First-principles data

According to r2SCAN+rVV10 with HSE06 band edges, hexagonal InGaO3(0001)/cubic MgAl2O4(111) has a valence band step from MgAl2O4 to InGaO3 of -1.68 eV and a conduction band step from MgAl2O4 to InGaO3 of -5.66 eV.

According to r2SCAN+rVV10 with HSE06 band edges, P-3m1 SrMg2Sb2(10-11) on Pnma CaTiO3(001) has a valence band step from CaTiO3 to SrMg2Sb2 of 3.79 eV and a conduction band step from CaTiO3 to SrMg2Sb2 of 1.16 eV.

At the r2SCAN+rVV10 with HSE06 band edges level, InSe(0001) [P6_3/mmc]/cubic BAs(111)B shows a valence band step from BAs to InSe of -0.302 eV and a conduction band step from BAs to InSe of -0.934 eV.

At the r2SCAN+rVV10 level, cubic AlSb(100) grown on defect chalcopyrite ZnAl2Te4(100) shows a separation work of 1.22 J/m2, a shortest nearest-neighbor distance across the interface of 2.54 Å and an interfacial dipole energy of -0.525 eV.

According to r2SCAN+rVV10, I4/mmm Ca4Bi2O(001) on I-4 ZnAl2Se4(100) has a separation work of 0.314 J/m2, a shortest nearest-neighbor distance across the interface of 2.94 Å and an interfacial dipole energy of -0.170 eV.

According to r2SCAN+rVV10, face-centered cubic Ag(100) grown on tetragonal ZnGa2Te4(100) (remark: this method failed a lab check: work of separation) has a separation work of 0.817 J/m2.

According to r2SCAN+rVV10, monoclinic Ag2SiS3(10-1) grown on trigonal BaMg2As2(0001) has a separation work of 0.521 J/m2, a shortest nearest-neighbor distance across the interface of 2.52 Å and an interfacial dipole energy of 0.380 eV.

According to r2SCAN+rVV10, P63/mmc Mg(0001) on Pnma CaTiO3(001) has a shortest nearest-neighbor distance across the interface of 1.97 Å and an interfacial dipole energy of 0.222 eV.